DFT results

H$_3$PO$_4$-aided B-O hydrolysis step in the aqueous etching of borosilicate glass (cluster model BF$_2$-OSi(OH)$_3$), 3 further explicit waters, etchant at 1 mol/L, associative path | ωB97M-V/SMD//B3LYP-D4 (remark: this method missed its lab check) | gas-phase electronic contribution to the activation free energy at 25 °C 19.0 kJ/mol | implicit-solvent correction to the activation free energy at 25 °C 22.0 kJ/mol | ZPE part of the Gibbs barrier (25 °C) -0.6 kJ/mol | thermal contribution to the activation enthalpy (excluding zero-point energy) at 25 °C 1.0 kJ/mol | −TΔS contribution to ΔG‡ at 25 °C -3.0 kJ/mol
Sn-O bond breaking by HF$_2$⁻(aq) in SnO$_2$ modeled as a Sn(OH)$_3$-OSn(OH)$_3$ cluster, 1 further explicit water, etchant at 1 mol/L, a path on which the metal first binds the new group | r²SCAN-D4/SMD//B3LYP-D4 (remark: this method missed its lab check; the metal has fewer neighbors than in many solids, so may react far more easily than its film; the metal may hold too few waters; with so few waters the separated reactants lie too high, so the etchant seems too reactive; ωB97M-V's barriers on metals are below measured ones; forms with a further bridge, which can be much lower, were left out) | activation free energy at 25 °C (largest rise from the reactants or any earlier minimum) 46.1 kJ/mol | log10(k$_{Eyring}$/s⁻¹) per bond at 25 °C with 1 mol/L etchant 4.7
a-Al$_2$O$_3$ with a surface OH coverage of 7.2 per nm², Mo(CO)6 adsorbed on a full inhibitor layer of bis(dimethylamino)dimethylsilane (bound by SiMe2(NMe2)2 + H* → SiC4H12N* + C2H7N; 1.8 per nm²), less one molecule per cell,, 1.11 nm² cell | transition-state theory on r²SCAN+rVV10 (remark: not checked against measurements; one patch of a glass that a learned potential made; the slab has a lower form; with estimated vibrations) | Arrhenius activation energy E$_a$,des for desorption of the intact molecule, T = 250 °C 0.68 eV | log10(ν$_{des}$ / s⁻¹) for desorption of the intact molecule at 250 °C 16.4 | 150 °C rate constant for desorption as the intact molecule, as log10(k/s⁻¹) 8.4 | 250 °C rate constant for desorption as the intact molecule, as log10(k/s⁻¹) 9.9 | 350 °C rate constant for desorption as the intact molecule, as log10(k/s⁻¹) 10.9
clean (110) facet of W, reaction [C2H6N]* + Hf(OiPr)4 → OiPr* + [C2H6N]Hf(OiPr)3 (Hf(OiPr)4 = tetraisopropoxohafnium) at a full inhibitor layer of bis(dimethylamino)dimethylsilane (bound by SiMe2(NMe2)2 → SiC4H12N* + C2H6N*; 1.3 per nm²), 1.48 nm² cell, gas at 10 Pa | transition-state theory on optB88-vdW//r²SCAN+rVV10 (remark: not checked against measurements; from a constrained structure, not a true saddle; with estimated vibrations) | common logarithm of the net per-site reaction rate in s⁻¹ at 150 °C, competition from other reactions ignored -17.1 | common logarithm of the net per-site reaction rate in s⁻¹ at 250 °C, competition from other reactions ignored -14.9 | common logarithm of the net per-site reaction rate in s⁻¹ at 350 °C, competition from other reactions ignored -13.4